Crystal & Space group & Case & Method & Remark & Result \\
\hline
Cu & #225 & substrate-free layer, 1.86 nm thick, parallel to the (111) plane, conduction along [10-1] at 300 K, 9 atomic planes thick & RPBE on rescaled r2SCAN geometries & not checked against measurements & conductance per unit width in the ballistic limit (Fermi energy shifted by -0.2 eV) 27.2 G₀/nm; conductance per unit width in the ballistic limit (Fermi energy shifted by -0.1 eV) 27.6 G₀/nm; conductance per unit width in the ballistic limit (Fermi energy shifted by +0.1 eV) 28.0 G₀/nm; conductance per unit width in the ballistic limit (Fermi energy shifted by +0.2 eV) 28.2 G₀/nm \\
amorphous SiO2 with 4.1 OH/nm² & - & reaction O-H* + HfCl4 → O-HfCl3* + HCl at a full inhibitor layer of benzotriazole (bound by benzotriazole + OH* → C6H4N3* + H2O; 2.1 per nm²), less one molecule per cell,, supercell area 1.45 nm², p_gas = 10 Pa & transition-state theory on optB88-vdW//r2SCAN+rVV10 & not checked against measurements; one patch of a glass that a learned potential made; the reference layer relaxed to a lower form; the slab has a lower form; with estimated vibrations & log10 of the net rate per site in s⁻¹ at 150 °C, for this reaction in the absence of competing ones -1.0; log10 of the net rate per site in s⁻¹ at 250 °C, for this reaction in the absence of competing ones 1.5; log10 of the net rate per site in s⁻¹ at 350 °C, for this reaction in the absence of competing ones 1.6 \\